First-principles data

| Crystal | Space group | System | Functional | Remark | Result | experiment |
|---|---|---|---|---|---|---|
| In$_2$GaAlO$_6$ | P-6m2 | Sn-for-Al substitution (Sn$_{Al}$), 1 in every 4 substituted | LDA | doubtful: it includes the strain energy of another functional's geometry | ΔE$_{sub}$ 5.20 eV | - |
| ThCr2Si2-type YIr$_2$Si$_2$ | - | neutral antisite Si on the Ir sublattice (Si$_{Ir}$), calculated in a cell of 25 atoms | LDA | - | density of states within about 0.4 eV of the Fermi energy 0.348 states/eV per atom | - |
| ordered ZrSi$_{0.5}$Ge$_{0.5}$ | P2$_1$/m | (010) facet, thickness t = 5.8 Å | LDA | doubtful: it includes the strain energy of another functional's geometry | surface formation energy 2.02 J m-2 | - |
| ZrCd2 | I4/mmm | (110) surface, 4.4 Å film | PBEsol | - | work function 3.92 eV | - |
| Y$_3$Fe$_2$ | P6$_3$/m | - | MACE-MPA-0 (machine-learned potential) | - | VRH shear modulus G 22.50 GPa; isotropic Young's modulus in the Voigt–Reuss–Hill (VRH) scheme 59.74 GPa; single-crystal elastic constant C11 84.56 GPa; single-crystal elastic constant C12 43.08 GPa; single-crystal elastic constant C13 43.88 GPa; single-crystal elastic constant C33 89.70 GPa | - |
| Cd$_2$ZnS$_2$Se | Imm2 | - | PBE | - | calculated E$_g$^dir 1.163 eV | - |
| Mg2Cu3Ag | R-3m | - | PET-OMat-S (machine-learned potential) | - | E$_{form}$ -0.11 eV atom⁻¹ | - |
| Hf2Ti2NbN5 | Imm2 | - | PBEsol | - | calculated band gap 0.00 eV | - |
| ZnV$_2$O$_6$ | C2 | neutral O vacancy (Vac$_{O}$) (site 2 of 3), calculated in a cell of 36 atoms | HSEsol | - | calculated occupied-unoccupied gap 1.195 eV; total spin magnetic moment of the cell 2 μB; maximum site-projected spin moment 0.687 μB | - |
| SnSi$_5$C$_4$Ge$_2$ | P3m1 | - | PBE | - | length of lattice vector a 3.390 angstrom; c 17.52 angstrom | - |
| Fe$_2$VN$_3$ | P3m1 | (11-20) facet, thickness t = 4.5 Å | PBEsol | doubtful | surface formation energy 1.73 J m-2 | - |
| face-centered cubic Ag | - | - | LDA | doubtful | density of states within about 0.4 eV of the Fermi energy 0.255 states/eV per atom | - |
| Sb$_3$GaSeS$_3$Te$_2$ | Cm | sheet, 1L | r2SCAN+D3(BJ) | doubtful | ionisation energy 5.77 eV | - |
| ordered Mg$_{0.5}$Zn$_{0.5}$O | P3m1 | N-for-O substitution (N$_{O}$) (next to 3 Mg and 1 Zn), 1 in every 18 substituted | PBE | - | total spin magnetic moment of the cell 0.999 μB; maximum site-projected spin moment 0.406 μB | - |
| ordered InP$_{0.8}$As$_{0.2}$ | R3m | (11-20) facet, thickness t = 4.2 Å | r2SCAN | - | surface formation energy 0.55 J m-2 | - |
| L12 Pd$_3$Fe | - | (111) facet, thickness t = 11.0 Å | PBEsol | - | calculated band gap 0.00 eV | bulk Pd3Fe (Pm-3m): band gap = 0 eV (a metal, no gap) |